Computed values

| Formula | Symmetry | Case | Theory | Result |
|---|---|---|---|---|
| Rb2ZrAs2 | Ibam | gap: HSE06, wavelength: 589, thickness: 500 | r2SCAN+rVV10 with independent particles and HSE06's gap | independent-particle electronic dielectric constant 6.57 |
| titanite-type CaGe2O5 | C2/c | - | r2SCAN+rVV10 with independent particles and HSE06's gap | independent-particle electronic dielectric constant 3.34; Abbe number (νd) 51.1; variation of the optical absorption onset with polarisation 0.47 eV; α at λ = 589 nm 0.00 per μm |
| YPtSb (yttrium platinum antimonide) | F-43m | - | r2SCAN+rVV10 with independent particles and r2SCAN+rVV10's gap | independent-particle electronic dielectric constant 17.65; variation of the optical absorption onset with polarisation 0.00 eV |
| In2ZrBr3Cl3 | R3 | - | r2SCAN+rVV10 with independent particles and HSE06's gap | independent-particle electronic dielectric constant 4.69; Abbe number (νd) 11.4; variation of the optical absorption onset with polarisation 0.04 eV; theoretical maximum solar cell efficiency for a film 500 nm thick 2.0 %; α at λ = 589 nm 0.00 per μm |
| ordered GeI0.5Cl1.5 | P2_1/m | - | r2SCAN+rVV10 with independent particles and HSE06's gap | independent-particle electronic dielectric constant 5.15; Abbe number (νd) 12.7; variation of the optical absorption onset with polarisation 0.44 eV; theoretical maximum solar cell efficiency for a film 500 nm thick 2.7 %; α at λ = 589 nm 0.00 per μm |
| Ba2TiSnO6 | Amm2 | - | r2SCAN with independent particles and G0W0's gap | independent-particle electronic dielectric constant 4.21; Abbe number (νd) 32.8; variation of the optical absorption onset with polarisation 0.25 eV; α at λ = 230 nm 12.66 per μm |
| Ca2VN3 | C2/c | - | r2SCAN+rVV10 with independent particles and HSE06's gap | independent-particle electronic dielectric constant 6.35; Abbe number (νd) 7.9; variation of the optical absorption onset with polarisation 0.14 eV; theoretical maximum solar cell efficiency for a film 500 nm thick 6.4 %; α at λ = 589 nm 0.00 per μm |
| Sn3F8 (tritin octafluoride) | C2/m | - | r2SCAN with independent particles and HSE06's gap | independent-particle electronic dielectric constant 2.79; Abbe number (νd) 28.6; variation of the optical absorption onset with polarisation 0.09 eV; theoretical maximum solar cell efficiency for a film 500 nm thick 0.0 %; α at λ = 589 nm 0.00 per μm |